Calculated properties

We ran harmonic phonons in HSE06+D3 (as a correction to r2SCAN+rVV10's) on monoclinic PbZrO₃ (lead zirconium oxide) (P2₁/c) (element: Zr) (remark: relaxed again to an a axis 7% shorter than its try's) and found that its wavenumber of the lowest-lying q = 0 optical phonon at the HSE06 level (negative for an unstable mode) is 46 1/cm, its highest zone-centre mode wavenumber from HSE06 neglecting LO/TO splitting is 743 1/cm, its lowest phonon frequency at cell-doubling wavevectors (HSE06, negative if imaginary) is 17 1/cm, its HSE06 most negative phonon frequency (0 if no imaginary modes) is 0 1/cm, its highest phonon wavenumber from the HSE06 hybrid functional is 750 1/cm and its average phonon frequency (HSE06) is 327 1/cm. We ran harmonic phonons in HSE06 (as a correction to r2SCAN's) on orthorhombic PaNbO₅ (Pnma) (element: O) and found that its wavenumber of the lowest-lying q = 0 optical phonon at the HSE06 level (negative for an unstable mode) is 49 1/cm, its highest zone-centre mode wavenumber from HSE06 neglecting LO/TO splitting is 918 1/cm, its lowest phonon frequency at cell-doubling wavevectors (HSE06, negative if imaginary) is 41 1/cm, its HSE06 most negative phonon frequency (0 if no imaginary modes) is 0 1/cm, its highest phonon wavenumber from the HSE06 hybrid functional is 919 1/cm and its average phonon frequency (HSE06) is 331 1/cm.